First-principles data

crystal, system, method, remark, peak cross-section of the O K-edge absorption (the only peak) [Mb]
"InGaZnO4 (amorphous, quench rate = 3 K/ps)", "O atom (neighbours Ga at 1.85 Å (which has 4 O), In at 2.06 Å (5 O), In at 2.26 Å (5 O); 3.21 Å from the defect) at an O vacancy (charge 0; the missing O was bonded to 3 In and 1 Zn; nearest metals Zn at 1.7 Å, In at 1.8 Å, In at 2.6 Å, In at 3.1 Å and In at 3.3 Å), 1 eV broadening, energy scale calibrated to ZnO's measured peak", r2SCAN with half a core hole, not checked against measurements; a learned potential made the glass, 1.38